- Pt(001)/PbTiO3(001)/SrRuO3(001) capacitor, listed top to bottom, with SrO-ended SrRuO3 and tetragonal P4mm PbTiO3, in short circuit, N = 17 cation planes, TiO2 termination, cubic-perovskite SrRuO3 and fcc Pt strained into registry with the film, abrupt monodomain model, down-polarized, counting from the top interface: r2SCAN+rVV10 (remark: not checked against measurements) g(E_F) for cation layer 1 0.054 per eV per cation, g(E_F) for cation layer 2 0.0054 per eV per cation, g(E_F) for cation layer 3 0.0027 per eV per cation, g(E_F) for cation layer 4 0.00011 per eV per cation, g(E_F) for cation layer 5 9.3e-05 per eV per cation, g(E_F) for cation layer 6 1.1e-05 per eV per cation
- a shorted capacitor of wurtzite Ga0.67Sc0.33N (0001) between Ta(110) electrodes, 8 cation planes thick, ordered alloy with zigzag chains of the rarer cation, bcc Ta strained to fit the film, single domain, planes counted from the interface that the polarization points away from: r2SCAN+rVV10 (remark: not checked against measurements; the electrode is strained by up to 6.4%; an interface reacted) g(E_F) for cation layer 1 0.13 per eV per cation, g(E_F) for cation layer 2 0.011 per eV per cation, g(E_F) for cation layer 3 0.0014 per eV per cation, g(E_F) for cation layer 4 0.00026 per eV per cation, g(E_F) for cation layer 5 0.00073 per eV per cation, g(E_F) for cation layer 6 0.0064 per eV per cation
- zero-bias junction of FE ZrO2(001) (Pca2_1) with O-terminated RuO2(100) on both sides, 8 cation planes thick, rutile RuO2 strained to fit the film, abrupt single-domain model, polarization counted from cubic fluorite, polarized from bottom to top, with one O moved from the film's outermost layer into the electrode at the bottom interface, one per 80 Å², neutral cell, planes counted from the interface that the polarization points away from: r2SCAN+rVV10 (remark: not checked against measurements; an electrode reconstructed; the film's middle turned into the tetragonal phase) g(E_F) for cation layer 1 0.027 per eV per cation, g(E_F) for cation layer 2 0.0018 per eV per cation, g(E_F) for cation layer 3 0.00018 per eV per cation, g(E_F) for cation layer 4 1.3e-05 per eV per cation, g(E_F) for cation layer 5 1.1e-05 per eV per cation, g(E_F) for cation layer 6 0.00013 per eV per cation
- short-circuited Cr(110)/Pca2_1-Hf0.5Zr0.5O2(001)/Cr(110) heterostructure, 8 cation planes thick, ordered alloy, bcc Cr strained to fit the film, abrupt single-domain model, polarization counted from cubic fluorite, polarized from bottom to top, with one O moved from the film's outermost layer into the electrode at the bottom interface, one per 79 Å², neutral cell, planes counted from the interface that the polarization points away from: r2SCAN+rVV10 (remark: not checked against measurements; the electrode is strained by up to 5.4%) g(E_F) for cation layer 1 0.10 per eV per cation, g(E_F) for cation layer 2 0.0069 per eV per cation, g(E_F) for cation layer 3 0.00034 per eV per cation, g(E_F) for cation layer 4 2.7e-05 per eV per cation, g(E_F) for cation layer 5 4.9e-05 per eV per cation, g(E_F) for cation layer 6 0.00064 per eV per cation